Computed values

r²SCAN gives In<sub>8</sub>Mg<sub>15</sub>Ba<sub>6</sub> in Fm-3m, No. 225 a quadrupole coupling size (In) of 35.3 MHz and a highest NQR line (In) of 5.88 MHz.
r²SCAN gives ZnNiOS in P63mc a gap slope with pressure of -5.2 meV/GPa, a calculated gap slope with log volume of 0.59 eV, a calculated least direct gap slope with log volume of 0.58 eV, a log moment slope with log volume of 0.16 and a hydrostatic bulk modulus of 113 GPa.
r²SCAN gives Al<sub>2</sub>Pd<sub>2</sub>Sc in C2/m, No. 12 an elastic constant (C46) of -3.7 GPa.
r²SCAN gives Zn<sub>9</sub>Cu<sub>2</sub>Sc in P6/mmm, No. 191 a field gradient Vzz (Sc) of -0.58 ×10²¹ V/m², a field gradient's asymmetry (Sc) of 0.00, a quadrupole coupling size (Sc) of 3.07 MHz, a highest NQR line (Sc) of 0.657 MHz, a field gradient Vzz (Cu) of 1.84 ×10²¹ V/m² and a field gradient's asymmetry (Cu) of 0.00.
r²SCAN predicts that L21 MnNi<sub>2</sub>Ge has a reflectance (450 nm) of 37 %, a reflectance (550 nm) of 48 %, a reflectance (633 nm) of 42 % and a reflectance (650 nm) of 40 %.
r²SCAN+rVV10 gives C<sub>4</sub>H<sub>4</sub>N<sub>6</sub>O<sub>2</sub> in P2<sub>1</sub>/c, No. 14 a field gradient Vzz (O) of -13.8 ×10²¹ V/m², a field gradient's asymmetry (O) of 0.46, a quadrupole coupling size (O) of 8.53 MHz and a highest NQR line (O) of 2.46 MHz.
r²SCAN+rVV10 gives C<sub>16</sub>H<sub>30</sub>CrO<sub>4</sub>P<sub>2</sub> in P-1, No. 2 a bulk over shear modulus of 1.94, a longitudinal sound speed of 3.68 km/s, a transverse sound speed of 2.03 km/s, a mean sound speed of 2.26 km/s, a Debye temperature of 326 K and a minimum lattice thermal conductivity of 1.0 W/(m K).
r²SCAN predicts that EuTiO3 in I4/mcm has a nearest neighbours (Ti–O) of 1.96 Å and a nearest neighbours (Eu–O) of 2.54 Å.
r²SCAN predicts that PuCr<sub>2</sub>Na<sub>2</sub>S<sub>6</sub> in C2/m, No. 12 has a nearest neighbours (Cr–S) of 2.43 Å, a nearest neighbours (Pu–S) of 2.67 Å and a nearest neighbours (Na–S) of 2.80 Å.
r²SCAN with spin–orbit coupling predicts that BaGeAs2 in I-42d has a valence spin splitting of 5 meV, a valence spin splitting coefficient α of 0.20 eV Å and a conduction spin splitting of 14 meV.
r²SCAN predicts that AlSc<sub>2</sub>Si in Amm2, No. 38 has a mean Bader basin volume (Sc) of 12.6 Å³, a mean Bader basin volume (Al) of 21.9 Å³ and a mean Bader basin volume (Si) of 31.2 Å³.
r²SCAN predicts that TiHf<sub>2</sub>Sr<sub>3</sub>O<sub>9</sub> in P-3m1, No. 164 has a calculated least direct gap of 3.41 eV and a calculated band gap with spin-orbit coupling of 3.19 eV.
r²SCAN gives In<sub>4</sub>Au<sub>2</sub>Y in P2<sub>1</sub>/m, No. 11 a calculated band gap with spin-orbit coupling of 0.00 eV.
HSE gives AmCs<sub>2</sub>Cl<sub>6</sub> in I4/mmm, No. 139 a calculated least direct gap of 1.86 eV.
r²SCAN gives Sn<sub>2</sub>InPd<sub>7</sub> in I4/mmm, No. 139 a states at the Fermi level per eV per atom of its element (Pd 4d) of 0.20, a states at the Fermi level per eV per atom of its element (In 5s) of 0.087, a states at the Fermi level per eV per atom of its element (In 5p) of 0.37, a states at the Fermi level per eV per atom of its element (Sn 5s) of 0.077 and a states at the Fermi level per eV per atom of its element (Sn 5p) of 0.49.
r²SCAN gives ordered ZnGa<sub>2.5</sub>Al<sub>0.5</sub> in Immm, No. 71 a volume of 16.6 Å³ per atom.